We ran PBEsol on Rb2Cd2F4BrCl (space group I4mm) (remark: doubtful) and found that its hole mass (harmonic mean over directions) is 2.987 m_e.